Q: What does r²SCAN+U give for La4Ni2O9 (P42/nnm) (remark: the magnetic order is undecided)?
A: The largest atomic moment is 1.21 μB, the magnetisation is 0.12 T, the size of the spin polarisation at Fermi level is 100 % and the lead of parallel spins over the best other order is 8 meV per magnetic atom.

Q: What does HSE06 give for CaMgZnAs2 (P3m1)?
A: The calculated band gap is 1.51 eV.